With r2SCAN with HSE06 band edges, we obtain for a F dopant on an O site in CdGaON in #29 (equilibrated with the crystal's decomposition phases) a defect formation energy with E<sub>F</sub> halfway between the VBM and CBM of -0.45 eV.
Calculations on a vanadium dopant on a Zn site in CdZnGe<sub>2</sub>P<sub>4</sub> in #82 (at the allowed chemical potentials that minimize its formation energy) with r2SCAN with HSE06 band edges (remark: further charges may be stable) yield a defect formation energy with E<sub>F</sub> halfway between the VBM and CBM of 1.32 eV.
Calculations on the H_i defect in CdSO4·H2O in No. 14 (at the allowed chemical potentials that minimize its formation energy) with r2SCAN with HSE06 band edges yield a defect formation energy with E<sub>F</sub> halfway between the VBM and CBM of 0.88 eV.
With r2SCAN with HSE06 band edges, we obtain for a Br dopant on a Te site in osmium ditelluride (OsTe<sub>2</sub>) in #58 (at the allowed chemical potentials that minimize its formation energy) a defect formation energy with E<sub>F</sub> halfway between the VBM and CBM of 2.16 eV.
Calculations on a Cl dopant on an O site in Mg<sub>3</sub>ZnO<sub>4</sub> in #65 (4h position, fractional coordinates 0.25, 0, 0.5, optimal growth conditions for forming this defect) with r2SCAN with HSE06 band edges yield a defect formation energy with E<sub>F</sub> halfway between the VBM and CBM of 2.40 eV.
Calculations on a H interstitial in Cu<sub>6</sub>Zn<sub>3</sub>Sn<sub>3</sub>Se<sub>4</sub>S<sub>8</sub> in #8 (at the allowed chemical potentials that minimize its formation energy) with r2SCAN with HSE06 band edges yield a defect formation energy with E<sub>F</sub> halfway between the VBM and CBM of 1.44 eV.
With r2SCAN with HSE06 band edges, we obtain for a B-on-Se antisite in Cs<sub>3</sub>B<sub>6</sub>H<sub>12</sub>Se<sub>4</sub>Br in #186 (6c position, (x, y, z) = (0.23, 0.77, 0.6), μ<sub>i</sub> fixed by equilibrium with the crystal's decomposition products) a defect formation energy with E<sub>F</sub> halfway between the VBM and CBM of 2.40 eV.
With r2SCAN+rVV10 with HSE06 band edges, we obtain for a S vacancy defect in arsenic monosulfide (AsS) in #60 (8d (0.11, 0.39, 0.54), at the defect's most favourable chemical potentials) a defect formation energy with E<sub>F</sub> halfway between the VBM and CBM of 0.52 eV.